Calculated properties

Crystal, Case, Method, "d_H-N (new bond, product state) [Å]"
pristine TiN(100), "reaction Co(iPr-amd)2 → C16H33CoN4* + H* (by C-H scission, with the H going to the surface's N; Co(iPr-amd)2 = bis(N,N'-diisopropylacetamidinato)cobalt), 1.78 nm² cell", r2SCAN+rVV10, 1.07